In3Ga2P3SbAs (Pm, No. 6) was studied in PET-MAD-S 1.6 (machine-learned potential), where its bulk modulus B equals 60 GPa.
Within PET-OMAD-S (machine-learned potential), a neutral Hf vacancy (next to 3 C and 3 N) in Hf3CN2 (P-3m1) (under +0.8% of biaxial strain in the (0001) plane ({111} on the underlying cubic axes), 24-atom cell, from the pure elements) is found to have a defect formation energy of 4.94 eV.
Within GGA-PBEsol, Ag substituting for In in Sr2Pd2In (P-1) (1 in 6) is found to have a substitution energy of 0.87 eV.
The (110) surface of KNaGeF6 (F-43m) (11.7 Å film) was studied in HSE06@PBE, where its computed min. direct gap equals 7.583 eV.